| compound | system | functional | remark | core-level Zr 3d5/2 binding-energy shift (relative to the substrate's own line) [eV] | initial-state part of the Zr 3d5/2 shift (relative to the substrate's own line) [eV] | final-state (screening) part of the Zr 3d5/2 shift (relative to the substrate's own line) [eV] |
|---|---|---|---|---|---|---|
| bare monoclinic ZrO2(-111) | surface Zr atom (bonded to 6 O and H; 0.9 Å below the adsorbate-free surface's top heavy atom) beside intact adsorbed SiH2Cl2, coverage 0.75 per nm² | r2SCAN ΔSCF on r2SCAN+rVV10 geometries | its lab check passed, but had no case like this; at best metastable, as a reacted form is lower; less sure for a transition metal in a compound | -0.04 | -0.02 | -0.02 |